Calculated properties

With r2SCAN meta-GGA, we obtain for Ni3In2Sb [P-6m2, no. 187] a cell volume per atom of 17.1 Å³/atom.
With r2SCAN+U, we obtain for Ni4V9O27 [P-1, no. 2] a cell volume per atom of 10.8 Å³/atom.
With r2SCAN+U, we obtain for Cu3VO4 [I-42m, no. 121] a cell volume per atom of 11.5 Å³/atom.
With HSE06 hybrid DFT, we obtain for Sr16AcBi7Sc7TaO48 [P-1, no. 2] a cell volume per atom of 13.9 Å³/atom.
With r2SCAN meta-GGA, we obtain for SrLaNiCu2 [Cmcm] a cell volume per atom of 22.3 Å³/atom.
With r2SCAN+rVV10, we obtain for Bi8As16O35 [P1, no. 1] a cell volume per atom of 15.6 Å³/atom.
With r2SCAN+rVV10, we obtain for Ag2Cu2MgCdSi2Te8 [P1, no. 1] a cell volume per atom of 29.1 Å³/atom.
Calculations on Th2Ir2O7 [Fd-3m, no. 227] with r2SCAN meta-GGA yield a cell volume per atom of 13.1 Å³/atom.
With HSE06 hybrid DFT, we obtain for Sc2TeO6 [P42/mnm, no. 136] a cell volume per atom of 11.7 Å³/atom.
Calculations on HgTe2 [Pnnm, no. 58] with r2SCAN+rVV10 yield a cell volume per atom of 32.7 Å³/atom.
Calculations on Pt9Al [P-62m, no. 189] with DFT (PBEsol) yield a cell volume per atom of 14.9 Å³/atom.
Calculations on NdZnAsO [P4/nmm, no. 129] with r2SCAN meta-GGA yield a cell volume per atom of 18.4 Å³/atom.